Ti3Nb2CN4 (I4mm), neutral Nb vacancy (next to 4 C and 2 N), 50-atom cell by mTASK -> density of states within about 0.4 eV of the Fermi level 0.295 states/eV per atom